Computed values

Within r2SCAN + SOC, BOF (#8) is found to have a valence spin splitting of 1 meV and a conduction spin splitting of 0.00 meV. Within r2SCAN + SOC, BaZrS$_3$ (#9) is found to have a valence spin splitting of 9 meV, a valence spin splitting coefficient α of 0.40 eV Å, a conduction spin splitting of 0.00 meV and a conduction spin splitting coefficient α of 0.09 eV Å. Within r2SCAN + SOC, SiSeS (#46) is found to have a valence spin splitting of 27 meV and a conduction spin splitting of 3 meV. C11H15N5O6 (P21) was studied in r2SCAN + SOC, where its valence spin splitting equals 0.00 meV and its conduction spin splitting equals 0.00 meV. Ba3Sn2S7 (P21/c) was studied in r2SCAN + SOC, where its valence spin splitting equals 0.00 meV, its valence spin splitting coefficient α equals 0.00 eV Å, its conduction spin splitting equals 0.00 meV and its conduction spin splitting coefficient α equals 0.00 eV Å. Within r2SCAN + SOC, Tl$_2$Ba$_3$UO$_9$ (#164) is found to have a valence spin splitting of 0.00 meV, a valence spin splitting coefficient α of 0.00 eV Å, a conduction spin splitting of 0.00 meV and a conduction spin splitting coefficient α of 0.00 eV Å. FeSb$_4$ (#20) was studied in r2SCAN + SOC, where its valence spin splitting equals 110 meV and its conduction spin splitting equals 59 meV. Ca$_3$Al$_2$As$_4$ (#58) was studied in r2SCAN + SOC, where its valence spin splitting equals 0.00 meV, its valence spin splitting coefficient α equals 0.00 eV Å, its conduction spin splitting equals 0.00 meV and its conduction spin splitting coefficient α equals 0.00 eV Å. Sr$_2$BiSbO$_6$ (#14) was studied in r2SCAN + SOC, where its valence spin splitting equals 0.00 meV, its valence spin splitting coefficient α equals 0.00 eV Å, its conduction spin splitting equals 0.00 meV and its conduction spin splitting coefficient α equals 0.00 eV Å. Within r2SCAN + SOC, TlCuTiSe$_3$ (#11) is found to have a valence spin splitting of 0.00 meV, a valence spin splitting coefficient α of 0.00 eV Å, a conduction spin splitting of 0.00 meV and a conduction spin splitting coefficient α of 0.00 eV Å. Within r2SCAN + SOC, C$_3$H$_{13}$CaO$_{11}$P (#4) is found to have a valence spin splitting of 0.00 meV and a conduction spin splitting of 0.00 meV. wadeite-type Rb$_2$ZrSi$_3$O$_9$ was studied in r2SCAN + SOC, where its valence spin splitting equals 0.00 meV, its valence spin splitting coefficient α equals 0.00 eV Å, its conduction spin splitting equals 0.00 meV and its conduction spin splitting coefficient α equals 0.00 eV Å. Within r2SCAN + SOC, NaBaUN3 (C2/c) is found to have a valence spin splitting of 0.00 meV, a valence spin splitting coefficient α of 0.00 eV Å, a conduction spin splitting of 0.00 meV and a conduction spin splitting coefficient α of 0.00 eV Å. Within r2SCAN + SOC, C$_{12}$H$_{17}$FN$_2$O$_3$ (#2) is found to have a valence spin splitting of 0.00 meV, a valence spin splitting coefficient α of 0.00 eV Å, a conduction spin splitting of 0.00 meV and a conduction spin splitting coefficient α of 0.00 eV Å. Mg4SiTe6 (Cc) was studied in r2SCAN + SOC, where its valence spin splitting equals 5 meV, its valence spin splitting coefficient α equals 0.14 eV Å, its conduction spin splitting equals 0.00 meV and its conduction spin splitting coefficient α equals 0.08 eV Å. Within r2SCAN + SOC, NaYSn2Cl8 (P2/m) is found to have a valence spin splitting of 0.00 meV, a valence spin splitting coefficient α of 0.00 eV Å, a conduction spin splitting of 0.00 meV and a conduction spin splitting coefficient α of 0.00 eV Å. In$_4$Br$_7$ (#15) was studied in r2SCAN + SOC, where its valence spin splitting equals 0.00 meV, its valence spin splitting coefficient α equals 0.00 eV Å, its conduction spin splitting equals 0.00 meV and its conduction spin splitting coefficient α equals 0.00 eV Å. Within r2SCAN + SOC, C$_{20}$H$_8$S$_2$ (#14) is found to have a valence spin splitting of 0.00 meV, a valence spin splitting coefficient α of 0.00 eV Å, a conduction spin splitting of 0.00 meV and a conduction spin splitting coefficient α of 0.00 eV Å. C16H16Br2O4S2 (C2/c) was studied in r2SCAN + SOC, where its valence spin splitting equals 0.00 meV, its valence spin splitting coefficient α equals 0.00 eV Å, its conduction spin splitting equals 0.00 meV and its conduction spin splitting coefficient α equals 0.00 eV Å. TiSnO$_3$ (#87) was studied in r2SCAN + SOC, where its valence spin splitting equals 0.00 meV, its valence spin splitting coefficient α equals 0.00 eV Å, its conduction spin splitting equals 0.00 meV and its conduction spin splitting coefficient α equals 0.00 eV Å. Within r2SCAN + SOC, Fr2KBiF6 (Fm-3m) is found to have a valence spin splitting of 0.00 meV, a valence spin splitting coefficient α of 0.00 eV Å, a conduction spin splitting of 0.00 meV and a conduction spin splitting coefficient α of 0.00 eV Å. CsSb$_2$Br$_7$ (#2) was studied in r2SCAN + SOC, where its valence spin splitting equals 0.00 meV, its valence spin splitting coefficient α equals 0.00 eV Å, its conduction spin splitting equals 0.00 meV and its conduction spin splitting coefficient α equals 0.00 eV Å. cubic Si$_3$N$_4$ was studied in r2SCAN + SOC, where its valence spin splitting equals 0.00 meV, its valence spin splitting coefficient α equals 0.00 eV Å, its conduction split off energy equals 0.010 eV, its conduction spin splitting equals 0.00 meV and its conduction spin splitting coefficient α equals 0.00 eV Å. HgBeS$_2$ (#115) was studied in r2SCAN + SOC, where its valence spin splitting equals 0.00 meV, its valence spin splitting coefficient α equals 0.12 eV Å, its conduction spin splitting equals 0.00 meV and its conduction spin splitting coefficient α equals 0.08 eV Å. Within r2SCAN + SOC, C10H12N4O3 (P21) is found to have a valence spin splitting of 0.00 meV and a conduction spin splitting of 0.00 meV. ordered Cs$_{0.5}$Rb$_{0.5}$H (#123) was studied in r2SCAN + SOC, where its valence spin splitting equals 0.00 meV, its valence spin splitting coefficient α equals 0.00 eV Å, its conduction spin splitting equals 0.00 meV and its conduction spin splitting coefficient α equals 0.00 eV Å. HfF$_4$·3H$_2$O (#14) was studied in r2SCAN + SOC, where its valence spin splitting equals 0.00 meV, its valence spin splitting coefficient α equals 0.00 eV Å, its conduction spin splitting equals 0.00 meV and its conduction spin splitting coefficient α equals 0.00 eV Å. ordered Ga$_{0.5}$Al$_{0.5}$PS$_4$ (#16) was studied in r2SCAN + SOC, where its valence spin splitting equals 0.00 meV and its conduction spin splitting equals 0.00 meV. Within r2SCAN + SOC, K$_2$CaCdAs$_2$ (#115) is found to have a valence spin splitting of 0.00 meV, a conduction spin splitting of 0.00 meV and a conduction spin splitting coefficient α of 0.05 eV Å. Within r2SCAN + SOC, Cs3BaMg2Br9 (P-3m1) is found to have a valence spin splitting of 0.00 meV, a valence spin splitting coefficient α of 0.00 eV Å, a conduction spin splitting of 0.00 meV and a conduction spin splitting coefficient α of 0.00 eV Å. Within r2SCAN + SOC, HgAs$_2$ (#164) is found to have a valence spin splitting of 0.00 meV, a valence spin splitting coefficient α of 0.00 eV Å, a conduction spin splitting of 0.00 meV and a conduction spin splitting coefficient α of 0.00 eV Å. Within r2SCAN + SOC, RbKCeF$_6$ (#163) is found to have a valence spin splitting of 0.00 meV, a valence spin splitting coefficient α of 0.00 eV Å, a conduction spin splitting of 0.00 meV and a conduction spin splitting coefficient α of 0.00 eV Å.